First-principles data

With r²SCAN+rVV10, we obtain for the band of the Si-O stretch of OH bonded to Si (mixed with the motion of the slab's own bonds; bend of OH bonded to Si; the higher in wavenumber of 2 such; 6 modes per cell) at the reacting site after the step Hf-O-H* + HfCl4 → Hf-O-HfCl3* + HCl (earlier: HfCl4 binds at O-H and loses Cl as HCl, then H2O replaces the grafted group's Cl with OH, releasing HCl (three times)) on hydroxylated α-cristobalite SiO2(101) (single silanols, 4.9 OH/nm²) (1.6 nm² supercell) (remark: not checked against measurements; the product may have lower forms) an integrated IR absorption intensity per cell, polarised along the surface normal of 120 km/mol. Calculations on the band of the Ge-Si stretch of Si bonded to three Cl and Ge (mixed with the symmetric Si-Cl stretch of Cl bonded to Si; skeletal bend at Si bonded to three Cl and Ge; one mode per cell) at the reacting site after the step SiCl2(g) + Cl* → SiCl3* (at a surface Ge atom next to Si) on Cl-passivated Si(001)-2×1 (2.4 nm² supercell) with PBEsol (remark: not checked against measurements; the product may have lower forms) yield an integrated IR absorption intensity per cell, polarised along the surface normal of 0.4 km/mol. With rev-vdW-DF2, we obtain for the band of the rock of CH2 bonded to two C (mixed with the rock of CH3 bonded to C; one mode per cell) at the reacting site after the step N-H* + Ru(EtCp)(dmpd) → N-Ru(EtCp)* + Hdmpd (dmpd = 2,4-dimethylpentadienyl) on β-Si3N4(0001) surface terminated with 6.0 NH2 and 6.0 NH per nm² (1.5 nm² supercell) (remark: not checked against measurements; the product may have lower forms) an integrated IR absorption intensity per cell, polarised along the surface normal of 3.8 km/mol.